First-principles data

formula & case & functional & remark & result \\
\hline
La-Ta co-doped m-ZrO$_2$ (P21/c), 3.12 cat% La and 3.12 cat% Ta & relaxed lattice parameters and positions (zero stress), one Zr$_{30}$LaTaO$_{64}$ SQS, no configurational averaging & PBEsol & - & ε$_r$^S (static, mean) 21.3; smallest principal value of ε$_r$^S (static) 17.3; middle principal static relative permittivity at fixed strain 22.3; highest principal static relative permittivity at constant strain 24.4 \\
Y-doped polar orthorhombic HfO$_2$ (Pca2₁) with Y on 12.5% of cation sites and charge-compensating vacancies on 3.12% of O sites & (111) growth plane, +2% biaxial strain, disorder represented by a single quasi-random Hf$_{28}$Y$_4$O$_{62}$ supercell & r²SCAN & not checked against measurements & ε$_r$^S (static, mean) 28.1; clamped out-of-plane dielectric constant of the film (static) 26.2; ⟨ε$_∞$⟩ 4.55; clamped static relative permittivity along a (long axis) 21.4; low-frequency dielectric constant along [010], clamped cell 27.6; κ along the polar axis c (static, fixed strain) 35.4 \\
superlattice of alternating rutile TiO$_2$ and SiO$_2$ layers in the (001) orientation & 3 and 1 cation planes in turn, stress-free, space group Amm2, the ideal rutile cell's axes a ≤ b, single domain at 0 K and fixed strain & PBEsol & the same calculation in r2SCAN+rVV10 missed its lab check; the cell is polar, so this may be a frozen ferroelectric's response; undoped rutile TiO2 comes out much too soft & orientationally averaged static dielectric constant 61.0; static dielectric constant along the stacking direction 101; static dielectric constant ε$_0$ in the a direction 41.0; b-axis static k value 41.0; total (ionic + electronic) dielectric constant in the c direction 101 \\
P42/nmc tetragonal Hf$_{0.5}$Zr$_{0.5}$O$_2$, La on 6.25% of cation sites, compensating O vacancies on 1.56% of O sites & lattice-matched to the polar phase's (111) plane under -1% biaxial strain, own minimum-energy orientation, cation disorder from a single Hf$_{15}$Zr$_{15}$La$_2$O$_{63}$ SQS & r²SCAN & the same calculation in r2SCAN+rVV10 missed its lab check; the tetragonal cell is distorted, and is tetragonal only on average & ε$_r$^S (static, mean) 38.3; static relative permittivity perpendicular to the film plane, strain held fixed, 4-fold axis inclined about 55° to the normal 33.8; smallest principal value of ε$_r$^S (static) 21.3; middle principal static relative permittivity at fixed strain 39.0; highest principal static relative permittivity at constant strain 54.6 \\
RP-structured Ba$_3$Ti$_2$O$_7$ & (001) film at 0% biaxial strain, space group Fmm2, the ideal Ruddlesden-Popper cell's axes a ≤ b, single domain at 0 K and fixed strain & LDA & the same calculation in r2SCAN+rVV10 missed its lab check; functionals disagree on how polar it is; the cell is polar, so this may be a frozen ferroelectric's response & orientationally averaged static dielectric constant 179; static dielectric constant perpendicular to the film 27.4; static dielectric constant ε$_0$ in the a direction 255; b-axis static k value 255; total (ionic + electronic) dielectric constant in the c direction 27.4 \\
Ti-doped tetragonal Hf$_{0.5}$Zr$_{0.5}$O$_2$ (P42/nmc) with 6.25% of the cation sites substituted & lattice-matched to the polar phase's (001) plane under -1% biaxial strain, own minimum-energy orientation, cation disorder from a single Hf$_{15}$Zr$_{15}$Ti$_2$O$_{64}$ SQS & r2SCAN+rVV10 & this method missed its lab check; functionals disagree widely & ε$_r$^S (static, mean) 46.9; clamped out-of-plane static dielectric constant with the c axis lying in the film plane 67.9; smallest principal value of ε$_r$^S (static) 18.1; middle principal static relative permittivity at fixed strain 49.7; highest principal static relative permittivity at constant strain 72.9 \\
P42/nmc tetragonal ZrO$_2$, Al on 12.5% of cation sites, compensating O vacancies on 3.12% of O sites & relaxed lattice parameters and positions (zero stress), one Zr$_{28}$Al$_4$O$_{62}$ SQS, no configurational averaging & HSE06 & the same calculation in r2SCAN+rVV10 missed its lab check; the tetragonal cell is distorted, and is tetragonal only on average & ε$_r$^S (static, mean) 27.2; smallest principal value of ε$_r$^S (static) 22.1; middle principal static relative permittivity at fixed strain 28.4; highest principal static relative permittivity at constant strain 31.2 \\
polar orthorhombic (Pca21) HfO2 with Ce on 18.8% of the cation sites & stress-free, one quasi-random Hf26Ce6O64 cell & PBEsol & - & ε$_r$^S (static, mean) 26.8; clamped static relative permittivity along a (long axis) 23.2; low-frequency dielectric constant along [010], clamped cell 28.0; κ along the polar axis c (static, fixed strain) 29.2 \\
P42/nmc tetragonal Hf$_{0.5}$Zr$_{0.5}$O$_2$, Lu on 6.25% of cation sites, compensating O vacancies on 1.56% of O sites & lattice-matched to the polar phase's (001) plane under -2% biaxial strain, own minimum-energy orientation, cation disorder from a single Hf$_{15}$Zr$_{15}$Lu$_2$O$_{63}$ SQS & PBEsol & the same calculation in r2SCAN+rVV10 missed its lab check & ε$_r$^S (static, mean) 39.0; clamped out-of-plane static dielectric constant with the c axis lying in the film plane 49.9; smallest principal value of ε$_r$^S (static) 21.5; middle principal static relative permittivity at fixed strain 44.6; highest principal static relative permittivity at constant strain 50.8 \\
polar orthorhombic HfO$_2$ (space group Pca2_1) with 3.12% of the cations replaced by Lu and 3.12% by Nb & relaxed lattice parameters and positions (zero stress), one Hf$_{30}$LuNbO$_{64}$ SQS, no configurational averaging & r2SCAN+rVV10 & - & ε$_r$^S (static, mean) 21.4; clamped static relative permittivity along a (long axis) 19.2; low-frequency dielectric constant along [010], clamped cell 23.3; κ along the polar axis c (static, fixed strain) 21.8 \\
TiO$_2$ (anatase, 16 f.u.) with Ti partially replaced by 1 Be and 2 Ta & space group P1, lowest-energy configuration sampled, fully relaxed at zero pressure, a ≤ b in the parent anatase frame, single domain, strain held fixed, 0 K & r2SCAN+rVV10 with PBEsol's Born charges and ε∞ & this method missed its lab check; the cell is polar, so this may be a frozen ferroelectric's response & orientationally averaged static dielectric constant 45.0; static dielectric constant ε$_0$ in the a direction 51.3; b-axis static k value 59.4; total (ionic + electronic) dielectric constant in the c direction 24.4 \\
P42/nmc ZrO$_2$ with 12.5 cation% Ge layered plane by plane into adjacent cation planes normal to the polar phase's b-axis & σ = 0, Zr$_{28}$Ge$_4$O$_{64}$ supercell & HSE06 & the same calculation in r2SCAN+rVV10 missed its lab check & ε$_r$^S (static, mean) 30.5; smallest principal value of ε$_r$^S (static) 21.3; middle principal static relative permittivity at fixed strain 34.6; highest principal static relative permittivity at constant strain 35.6 \\